vdW-DF2 predicts that a Bi_Te center in monoclinic Cs2PdSeTe [Cm, #8] (1 in every 7 substituted) (remark: doubtful) has a calculated largest energy gap near the Fermi level of 0.634 eV.
HSE gives the (100) surface of Rb2HgGeSe4 [I-4] (11.6 Å film) a conduction band minimum below the vacuum level of 3.58 eV.
r²SCAN gives a P_Si center (site 5 of 5) in monoclinic Ti3Si5C8 [Cm, #8] (1 in every 10 substituted) a calculated largest energy gap near the Fermi level of 1.310 eV and a calculated electronic gap between occupied and empty levels of 0.000 eV.
r²SCAN+D3(BJ)-ATM gives an isolated sheet of monoclinic CdPSe2S [C2/m, #12] (thickness 1 layer) a hole effective mass (harmonic mean over directions) of 0.553 m_e.